At the B2GP-PLYP-D3(BJ)//ωB97X-D3(BJ) level, the gas-phase dissociative ionization e⁻ + c-C4H7F → C4H7⁺ (SMILES [CH]1CCC1) + F + 2 e⁻ (parent molecule: fluorocyclobutane) (remark: this method's mean absolute error is over its lab check's limit) shows a minimum energy thermochemically required for the reaction at 0 K of 11.77 eV. At the ωB97M-V//ωB97X-D3(BJ) level, gas-phase ligand exchange between Co(CH2CHCH2)(CO)3 and AlH3 to form CoH(CO)3 and AlH2(CH2CHCH2) (remark: not checked against measurements; the saddle lies below the separated products) shows an activation enthalpy ΔH‡ at 298 K for the singlet pathway from isolated reactants of 39.9 kJ/mol. At the ωB97M-V//r²SCAN+rVV10 level, the reaction O-H* + ZrCp(NMe2)3 → O-Zr(C5H5)(NMe2)2* + HNMe2 (first ligand exchange) on hydroxylated m-ZrO2(001), OH_br density = 7.5 nm⁻² (br = bridging) (1.07 nm² slab cell) (remark: r2SCAN+rVV10 missed its lab check on barriers; includes a rearrangement after desorption) shows an energetic span of the reaction path, desorption included (largest rise from any state to a later one) of 0.20 eV. According to r²SCAN+rVV10, the band of the bend of OH bonded to Si (mixed with the Si-O stretch of OH bonded to Si; motion of the slab's own bonds; one mode per cell) at the reacting site before the step O-H* + SiMe3(OEt) → O-SiMe3* + EtOH on amorphous SiO2 with 4.1 OH/nm² (lateral cell size 1.5 nm²) (remark: such values missed their lab check in r2SCAN+rVV10; one small patch, and a learned potential made the glass; less sure, as it couples to atoms that were held) has a ν̃_harm of 868 cm^-1. At the r²SCAN-D4//ωB97X-D3(BJ) level, gaseous Rh(CO)(CNMe) (name: carbonyl(methyl isocyanide)rhodium) (remark: not checked against measurements; a ground state's spin is unsure) shows an adiabatic ionization energy (AIE) of 6.86 eV. According to ωB97M-V//ωB97X-D3(BJ), gaseous Hf(SiCl3)Cl3 (name: trichloro(trichlorosilyl)hafnium) has an RMS radius of the orbital vacated by vertical ionization of 2.1 Å. According to a collision-limit estimate on ωB97M-V//PBE0-D3(BJ), the gas-phase reaction Ge(CF3)Cl3 → GeCl3 + CF3 (remark: not checked against measurements) has a log10 of an upper bound on the high-pressure rate constant in s⁻¹ at 200 °C of -11.7, a log10 of an upper bound on the high-pressure rate constant in s⁻¹ at 300 °C of -6.3 and a log10 of an upper bound on the high-pressure rate constant in s⁻¹ at 400 °C of -2.4. At the PBE0-D3(BJ)//ωB97X-D3(BJ) level, the gas-phase dissociative ionization e⁻ + dmp → CH2NMe2 + C2H4⁺ + 2 e⁻ (parent molecule: 3-dimethylaminopropyl radical) (remark: not checked against measurements) shows a minimum energy thermochemically required for the reaction at 0 K of 10.94 eV.